HSE06 gives HfPdAl2 [P4/mmm] (on the lattice of HfPdGa2) a minimum optical phonon frequency ω_min at the Γ point (imaginary modes negative) of 109.5 cm-1.
r²SCAN predicts that BaPt2As [I-42d] (-3% uniaxial strain along [110], other dimensions held) has a minimum optical phonon frequency ω_min at the Γ point (imaginary modes negative) of 14.93 cm-1.
PBEsol gives BeMgCd₂Te₄ [P4̄2m] (+1.6% biaxial strain in the (001) plane, other dimensions held) a minimum optical phonon frequency ω_min at the Γ point (imaginary modes negative) of 39.02 cm-1, a one-third of the trace of the high-frequency dielectric tensor of 7.719 and a direction-averaged n(0) of 2.778.
PET-OMAD-S (machine-learned potential) predicts that Li₂GaO₂F [P3̄m1] has a minimum optical phonon frequency ω_min at the Γ point (imaginary modes negative) of 124.1 cm-1, a lattice thermal conductivity (κxx + κyy + κzz)/3 at 300 K of 7.300 W/(m K), a lattice thermal conductivity κ⊥ (normal to c) at 300 K of 9.097 W/(m K), a phonon thermal conductivity along the c-axis at 300 K of 3.706 W/(m K) and a Tr(κL)/3 at 300 K with zero isotopic mass variance of 7.345 W/(m K).